First-principles data

gaseous NH2Cl⁻, doublet, in loosely held pieces, anion of: chloroamine by ωB97X-D3(BJ) -> Hirshfeld charge on the N atom -0.31 e, least positive Hirshfeld charge on one H atom 0.07 e, most positive Hirshfeld charge on one H atom 0.09 e, Hirshfeld charge on the Cl atom -0.85 e, Hirshfeld spin population on the N atom 0.91, Hirshfeld spin population on each H atom 0.05
gaseous NClBr, name: bromochloronitrogen by ωB97X-D3(BJ) -> Hirshfeld charge on the N atom -0.11 e, Hirshfeld charge on the Cl atom 0.05 e, Hirshfeld charge on the Br atom 0.06 e, Hirshfeld spin population on the N atom 0.70, Hirshfeld spin population on the Cl atom 0.17, Hirshfeld spin population on the Br atom 0.13
gaseous NFBr⁺, singlet, cation of: bromofluoronitrogen by ωB97X-D3(BJ) -> Hirshfeld charge on the N atom 0.22 e, Hirshfeld charge on the F atom 0.17 e, Hirshfeld charge on the Br atom 0.61 e
gaseous PhCN, name: benzonitrile by ωB97X-D3(BJ) -> Hirshfeld charge on the N atom -0.24 e, least positive Hirshfeld charge on one C atom that bears no H 0.01 e, most positive Hirshfeld charge on one C atom that bears no H 0.08 e, least positive Hirshfeld charge on one CH group 0.02 e, most positive Hirshfeld charge on one CH group 0.04 e
gaseous NF3⁺, doublet, cation of: nitrogen trifluoride by ωB97X-D3(BJ) -> Hirshfeld charge on the N atom 0.43 e, Hirshfeld charge on each F atom 0.19 e, Hirshfeld spin population on the N atom 0.55, Hirshfeld spin population on each F atom 0.15
gaseous NHF2, name: difluoroamine by ωB97X-D3(BJ) -> Hirshfeld charge on the N atom 0.01 e, Hirshfeld charge on the H atom 0.15 e, Hirshfeld charge on each F atom -0.08 e
gaseous NI2, name: nitrogen diiodide by ωB97X-D3(BJ) -> Hirshfeld charge on the N atom -0.20 e, Hirshfeld charge on each I atom 0.10 e, Hirshfeld spin population on the N atom 0.73, Hirshfeld spin population on each I atom 0.14
gaseous dmp⁺, singlet, rearranged, cation of: 3-dimethylaminopropyl radical by ωB97X-D3(BJ) -> Hirshfeld charge on the N atom 0.04 e
gaseous NFCl2, name: dichlorofluoroamine by ωB97X-D3(BJ) -> Hirshfeld charge on the N atom 0.01 e, Hirshfeld charge on the F atom -0.06 e, Hirshfeld charge on each Cl atom 0.03 e
gaseous NHF⁻, triplet, in loosely held pieces, anion of: fluorohydridonitrogen by ωB97X-D3(BJ) -> Hirshfeld charge on the N atom -0.33 e, Hirshfeld charge on the H atom 0.03 e, Hirshfeld charge on the F atom -0.70 e, Hirshfeld spin population on the N atom 1.90, Hirshfeld spin population on the H atom 0.09, Hirshfeld spin population on the F atom 0.01